A (11-20)-oriented surface of barium silver arsenide BaAgAs (space group P63/mmc, No. 194) (6.8 Å thin film) was studied in GGA-PBEsol, where its surface energy σ equals 0.85 J/m^2.

Within SCAN, the (11-20) surface of GaBP2 (space group P3m1) (5.2 Å film) (remark: doubtful: it includes the strain energy of another functional's geometry) is found to have a surface energy σ of 0.73 J/m^2.

A (101)-oriented surface of scandium vanadium nitride ScV4N5 (space group P4/mmm, No. 123) (8.5 Å thin film) was studied in GGA-PBEsol (remark: doubtful: it includes the strain energy of another functional's geometry), where its surface energy σ equals -0.44 J/m^2.

the (110) L10 NiZn surface (3.8 Å thin film) was studied in GGA-PBE, where its surface energy σ equals 1.51 J/m^2.

Within PBE+D3(BJ), a (11-20)-oriented surface of mercury zinc telluride HgZnTe2 (space group R3m, No. 160) (8.9 Å thin film) (remark: doubtful: it includes the strain energy of another functional's geometry) is found to have a surface energy σ of 0.32 J/m^2.

the (10-10) 2H-aluminum phosphide surface (6.6 Å thin film) was studied in PBE+D3(BJ) (remark: doubtful: it includes the strain energy of another functional's geometry), where its surface energy σ equals 1.06 J/m^2.

A (001)-oriented surface of periclase (magnesium oxide) (12.8 Å thin film) was studied in PW91 (remark: doubtful: it includes the strain energy of another functional's geometry), where its surface energy σ equals 0.90 J/m^2. Experimentally, the (001) surface of MgO (Fm-3m) has a surface energy of 1.15 J/m² ((001) face, extrapolated to 0 K).

the (100) intermetallic TiCu surface (space group Pnma, No. 62) (10.4 Å thin film) was studied in r²SCAN (remark: doubtful: it includes the strain energy of another functional's geometry), where its surface energy σ equals 1.88 J/m^2.

Within GGA-PBE, the (11-20) Fe2SeTe surface (space group P-6m2, No. 187) (6.0 Å thin film) is found to have a surface energy σ of 0.54 J/m^2.

the (111) Cu3Au-type MnNi3 surface (4.1 Å thin film) was studied in GGA-PBE, where its surface energy σ equals 1.99 J/m^2.

the (110) MoGeSi surface (space group I4mm, No. 107) (4.6 Å thin film) was studied in GGA-PBEsol, where its surface energy σ equals 2.10 J/m^2.

the (001) rock-salt sodium fluoride surface (9.3 Å thin film) was studied in PET-MAD-S 1.6+D3(BJ) (machine-learned potential), where its surface energy σ equals 0.54 J/m^2.